Simulation summary

## VMoF₆ (space group #225)
r2SCAN+U results
volumetric strain ΔV/V0 due to filling with K: 10.6 %
average K insertion potential vs. K metal: 2.72 V
avg. E_bind of interstitial K: 2.72 eV atom⁻¹
energy of the K-filled structure relative to competing phases: 31 meV atom⁻¹
magnitude of the volume change per added K atom: 13.4 Å³